Computed values

Within r2SCAN+U, CoRh3O6 (R3m) (remark: the magnetic order is undecided) is found to have a max. atomic moment of 2.48 μ_B, a saturation magnetization of 0.08 T, an unsigned degree of spin polarisation at EF of 65 % and an energetic preference for ferromagnetism over the lowest-lying alternative ordering of -4 meV per magnetic atom.

Mg3NiO4 (Pm-3m) was studied in r2SCAN+U, where its net spin moment equals 0.00 μ_B/atom.

CaY2Ti2O7 (Cm) was studied in r2SCAN+U, where its atomic volume equals 12.5 Å3/atom.

Within PBEsol, Sr3Ti2VN6 (Pmmn) is found to have a rigidity modulus of 43 GPa and a Young's modulus of elasticity of 117 GPa.

AlHf2O3 (P21/m) was studied in r²SCAN, where its density equals 9.03 g/cm^3, its energy relative to the most stable decomposition products equals 411 meV atom⁻¹, its cohesive energy of the solid equals 6.71 eV/atom and its Fermi-level density of states equals 0.21 per eV per atom.

Zr5TiN2 (Pmma) was studied in r²SCAN, where its heat of formation equals -1.04 eV/atom.

Within r²SCAN, Cu2ZnGe2 (I41/amd) is found to have a heat of formation of 0.18 eV/atom.

Within r²SCAN, Cd3Be2O5 (Pm) is found to have a net spin moment of 0.00 μ_B/atom.